DFT results

At the r²SCAN level, NbH [Cccm] shows an electrical resistivity of a square nanowire 8 nm wide at room temperature (r2SCAN) of 20.9 μΩ cm.

At the r²SCAN level, Au3Cd [I4/mmm] shows an electrical resistivity of a square nanowire 8 nm wide at room temperature (r2SCAN) of 15.4 μΩ cm.

At the r²SCAN level, Mg2Ti2CO3 [R-3m] shows an electrical resistivity of a square nanowire 8 nm wide at room temperature (r2SCAN) of 30.9 μΩ cm.

According to r²SCAN, Th2Au [I4/mcm] has an electrical resistivity of a square nanowire 8 nm wide at room temperature (r2SCAN) of 60.8 μΩ cm.

At the r²SCAN level, NaCu2P2 [I4/mmm] shows an electrical resistivity of a square nanowire 8 nm wide at room temperature (r2SCAN) of 25.9 μΩ cm.

According to r²SCAN, half-Heusler ZrRuSb has an electrical resistivity of a square nanowire 8 nm wide at room temperature (r2SCAN) of 74.6 μΩ cm.

According to r²SCAN, LaMg2Ga2 [I4/mmm] has an electrical resistivity of a square nanowire 8 nm wide at room temperature (r2SCAN) of 46.8 μΩ cm.

At the r²SCAN level, SrRh2BP [I4mm] shows an electrical resistivity of a square nanowire 8 nm wide at room temperature (r2SCAN) of 40.6 μΩ cm.

At the r²SCAN level, Y4SiAs3 [Pm-3m] shows an electrical resistivity of a square nanowire 8 nm wide at room temperature (r2SCAN) of 53.6 μΩ cm.

At the r²SCAN level, Ni3InGaS2 [R-3m] shows an electrical resistivity of a square nanowire 8 nm wide at room temperature (r2SCAN) of 47.2 μΩ cm.

At the r²SCAN level, RhBe [Pm-3m] shows an electrical resistivity of a square nanowire 8 nm wide at room temperature (r2SCAN) of 12.2 μΩ cm.

According to r²SCAN, YMgHg2 [Fm-3m] has an electrical resistivity of a square nanowire 8 nm wide at room temperature (r2SCAN) of 21.3 μΩ cm.

According to r²SCAN, ZrGeSi [Cmcm] has an electrical resistivity of a square nanowire 8 nm wide at room temperature (r2SCAN) of 42.5 μΩ cm.

According to r²SCAN, NbW [Cmme] has an electrical resistivity of a square nanowire 8 nm wide at room temperature (r2SCAN) of 14.0 μΩ cm.

According to r²SCAN, ordered Hf0.5Ti0.5Si [Amm2] has an electrical resistivity of a square nanowire 8 nm wide at room temperature (r2SCAN) of 36.5 μΩ cm.

According to r²SCAN, Ca2N [R-3m] has an electrical resistivity of a square nanowire 8 nm wide at room temperature (r2SCAN) of 26.2 μΩ cm and a phonon-limited mass resistivity at room temperature of 21.4 μΩ cm g/cm³.

According to r²SCAN, LaIr2GeSi [I4mm] has an electrical resistivity of a square nanowire 8 nm wide at room temperature (r2SCAN) of 17.7 μΩ cm.

According to r²SCAN, LuOs2Si2 [I4/mmm] has an electrical resistivity of a square nanowire 8 nm wide at room temperature (r2SCAN) of 27.1 μΩ cm.

According to r²SCAN, ordered Zr1.5Ti0.5Sb [P-4m2] has an electrical resistivity of a square nanowire 8 nm wide at room temperature (r2SCAN) of 44.0 μΩ cm.

At the r²SCAN level, Ca3Ir4Al4 [I-43m] shows an electrical resistivity of a square nanowire 8 nm wide at room temperature (r2SCAN) of 102.9 μΩ cm.

At the r²SCAN level, KSr2Cu2 [P-6m2] shows an electrical resistivity of a square nanowire 8 nm wide at room temperature (r2SCAN) of 26.2 μΩ cm.

At the r²SCAN level, Pd5InGe [P4/mmm] shows an electrical resistivity of a square nanowire 8 nm wide at room temperature (r2SCAN) of 20.5 μΩ cm.

At the r²SCAN level, Rb2Au2Cd [Immm] shows an electrical resistivity of a square nanowire 8 nm wide at room temperature (r2SCAN) of 21.0 μΩ cm.

At the r²SCAN level, PtGa [P213] shows an electrical resistivity of a square nanowire 8 nm wide at room temperature (r2SCAN) of 64.1 μΩ cm.

At the r²SCAN level, LiPd2Sb [Fm-3m] shows an electrical resistivity of a square nanowire 8 nm wide at room temperature (r2SCAN) of 32.0 μΩ cm.

According to r²SCAN, La3P2I [P-3m1] has an electrical resistivity of a square nanowire 8 nm wide at room temperature (r2SCAN) of 52.5 μΩ cm.

According to r²SCAN, Ti3TcH4 [P4/mmm] has an electrical resistivity of a square nanowire 8 nm wide at room temperature (r2SCAN) of 41.7 μΩ cm.

According to r²SCAN, Y2H2O [P-3m1] has an electrical resistivity of a square nanowire 8 nm wide at room temperature (r2SCAN) of 30.0 μΩ cm.

At the r²SCAN level, NaPtH3 [Pm-3m] shows an electrical resistivity of a square nanowire 8 nm wide at room temperature (r2SCAN) of 3.8 μΩ cm.

At the r²SCAN level, Li2Ni4GeSi [P4/mmm] shows an electrical resistivity of a square nanowire 8 nm wide at room temperature (r2SCAN) of 16.6 μΩ cm.

According to r²SCAN, Ti6In2H [P-3m1] has an electrical resistivity of a square nanowire 8 nm wide at room temperature (r2SCAN) of 138.8 μΩ cm.

At the r²SCAN level, LiMg2Ag [Fm-3m] shows an electrical resistivity of a square nanowire 8 nm wide at room temperature (r2SCAN) of 15.6 μΩ cm.